First-principles data

r²SCAN+rVV10 gives antipolar orthorhombic Pbca Hf0.5Zr0.5O2 with cation fractions of 12.5% lutetium and 12.5% tantalum (relaxed lattice parameters and positions (zero stress), one Hf12Zr12Lu4Ta4O64 SQS, no configurational averaging) (remark: not checked against measurements) an energy above the polar orthorhombic phase (Pca2_1) of -16.9 meV per formula unit. HSE06 on r²SCAN+rVV10 geometries gives (La,Si):Hf0.5Zr0.5O2, tetragonal P42/nmc, 6.25% La plus 3.12% Si cation-site substitution with compensating vacancies on 1.56% of O sites (relaxed lattice parameters and positions (zero stress), one Zr15Hf14La2SiO63 SQS, no configurational averaging) (remark: the same calculation in r2SCAN+rVV10 missed its lab check) an energy above the polar orthorhombic phase (Pca2_1) of -16.8 meV per formula unit. HSE06 on r²SCAN+rVV10 geometries predicts that (La,Ti):Hf0.5Zr0.5O2, tetragonal P42/nmc, 6.25% La plus 3.12% Ti cation-site substitution with compensating vacancies on 1.56% of O sites (relaxed lattice parameters and positions (zero stress), one Zr15Hf14La2TiO63 SQS, no configurational averaging) (remark: the same calculation in r2SCAN+rVV10 missed its lab check) has an energy above the polar orthorhombic phase (Pca2_1) of 1.7 meV per formula unit. HSE06 on r²SCAN+rVV10 geometries predicts that the nonpolar orthorhombic Pbcn polymorph of HfO2 at an Zr cation fraction of 50% (relaxed lattice parameters and positions (zero stress), one Hf16Zr16O64 SQS, no configurational averaging) (remark: not checked against measurements) has an energy above the polar orthorhombic phase (Pca2_1) of 19.5 meV per formula unit. HSE06 on r²SCAN+rVV10 geometries predicts that zinc-doped HfO2, antipolar orthorhombic phase (Pbca), 9.38% of cation sites doped, 4.69% of oxygen sites vacant as compensation (relaxed lattice parameters and positions (zero stress), one Hf29Zn3O61 SQS, no configurational averaging) (remark: not checked against measurements) has an energy above the polar orthorhombic phase (Pca2_1) of -7.9 meV per formula unit. LDA gives tetragonal (P42/nmc) Hf0.5Zr0.5O2 with Ga on 6.25% of the cation sites and compensating vacancies on 1.56% of the O sites (stress-free, one quasi-random Hf15Zr15Ga2O63 cell) (remark: the same calculation in r2SCAN+rVV10 missed its lab check) an energy above the polar orthorhombic phase (Pca2_1) of 0.4 meV per formula unit. HSE06 on r²SCAN+rVV10 geometries predicts that O-deficient, Nd-doped monoclinic Hf0.5Zr0.5O2 (P21/c), 18.8% of cation sites holding Nd and 4.69% of O sites empty for charge neutrality (relaxed lattice parameters and positions (zero stress), one Hf13Zr13Nd6O61 SQS, no configurational averaging) (remark: not checked against measurements; the polar phase is strongly distorted; a more distorted form of the stress-free monoclinic phase is lower) has an energy above the polar orthorhombic phase (Pca2_1) of 17.4 meV per formula unit. LDA gives O-deficient, Sm-doped monoclinic HfO2 (P21/c), 12.5% of cation sites holding Sm and 3.12% of O sites empty for charge neutrality (relaxed lattice parameters and positions (zero stress), one Hf28Sm4O62 SQS, no configurational averaging) (remark: not checked against measurements) an energy above the polar orthorhombic phase (Pca2_1) of -15.8 meV per formula unit. LDA predicts that antipolar orthorhombic (Pbca) Hf0.5Zr0.5O2 with La on 6.25% of the cation sites, Ge on 3.12% of the cation sites and compensating vacancies on 1.56% of the O sites (stress-free, one quasi-random Zr15Hf14La2GeO63 cell) (remark: not checked against measurements) has an energy above the polar orthorhombic phase (Pca2_1) of -14.3 meV per formula unit. HSE06 on r²SCAN+rVV10 geometries predicts that vacancy-compensated antipolar Pbca-Hf0.5Zr0.5O2 (6.25 cation% Y, 6.25 cation% Gd, 3.12% of O sites vacant) (relaxed lattice parameters and positions (zero stress), one Hf14Zr14Y2Gd2O62 SQS, no configurational averaging) (remark: not checked against measurements) has an energy above the polar orthorhombic phase (Pca2_1) of 0.3 meV per formula unit. r²SCAN predicts that P21/c monoclinic Hf0.5Zr0.5O2 with cation-site Ga (3.12%) and anion-site F (1.56%) (relaxed lattice parameters and positions (zero stress), one Zr16Hf15GaO63F SQS, no configurational averaging) (remark: not checked against measurements) has an energy above the polar orthorhombic phase (Pca2_1) of -55.2 meV per formula unit. r²SCAN predicts that tetragonal (P42/nmc) Hf0.5Zr0.5O2:Sc with Sc at a cation-site fraction of 18.8% and compensating V_O at an O-site fraction of 4.69% (relaxed lattice parameters and positions (zero stress), one Hf13Zr13Sc6O61 SQS, no configurational averaging) (remark: the same calculation in r2SCAN+rVV10 missed its lab check; the polar phase is strongly distorted; a more distorted form of the stress-free polar phase is lower; the tetragonal cell is distorted, and is tetragonal only on average; nearer to cubic than to tetragonal) has an energy above the polar orthorhombic phase (Pca2_1) of -28.1 meV per formula unit.